1. tetragonal NiWNb2Mo4 in P4/nmm, superlattice with a 2 + 2 repeat: PET-OMat-S (machine-learned potential) bulk elastic modulus 214 GPa
2. tetragonal Mn2Cu2Cd2AlIn in P4mm, superlattice with a 1 + 1 repeat: SevenNet-l3i5 (machine-learned potential) bulk elastic modulus 81 GPa
3. monoclinic Hf3ZrSiCN2 in Pm, superlattice with a 1 + 1 repeat: PET-MAD-S 1.6 (machine-learned potential) bulk elastic modulus 195 GPa
4. trigonal Hf2ZrCN2 in P3m1: PET-OMat-S (machine-learned potential) bulk elastic modulus 231 GPa
5. ZrTaGe2Si2 in C2, 1 + 1 superlattice: PET-MAD-S 1.6 (machine-learned potential) bulk elastic modulus 135 GPa
6. WMoSe4 in P-6m2: rev-vdW-DF2 bulk elastic modulus 47 GPa
7. monoclinic ScTaAlAs in Pm: PET-MAD-S 1.6 (machine-learned potential) bulk elastic modulus 120 GPa
8. monoclinic HfZrTi2Si2Ge2 in Pm, superlattice with a 1 + 1 repeat: PET-OMAD-S (machine-learned potential) bulk elastic modulus 135 GPa
9. orthorhombic Ag5CuIn2 in Pmm2: PET-MAD-S 1.6 (machine-learned potential) bulk elastic modulus 82 GPa
10. tetragonal ordered Al0.5Ga0.5P in P-4m2, superlattice with a 1 + 1 repeat: GGA-PBE bulk elastic modulus 80 GPa
11. trigonal WMoCo3Ni3 in P3m1, superlattice with a 2 + 2 repeat: MACE-MPA-0 (machine-learned potential) bulk elastic modulus 235 GPa
12. AgPb in P4/nmm, 2 + 2 superlattice: GGA-PBEsol bulk elastic modulus 59 GPa